{"compound": "dissociation of adsorbed C2H5 into adsorbed C2H4 and H on Ru(10-11)", "method": "RPBE//rev-vdW-DF2", "remark": "not checked against measurements", "ΔE of reaction with adsorbates at infinite separation [eV]": -0.31}